DFT results

We ran r²SCAN+U on Sm2Cu(SO4)2(TeO3)2 (No. 2) and found that its EFG tensor eigenvalue Vzz for S is 1.99 ×10²¹ V/m², its EFG asymmetry parameter η at the S site is 0.94, its absolute value of eQV_zz/h at the sulfur nucleus is 3.34 MHz and its highest S NQR frequency is 1.90 MHz.